| Formula | Symmetry | System | observed | Method | Electron affinity (EA) [eV] |
|---|---|---|---|---|---|
| Ta2O5 | Pmmn | (100) surface, 5.8 Å film | Ta2O5 (phase not stated): electron affinity = 3.3 eV | HSE06@PBE | 3.07 |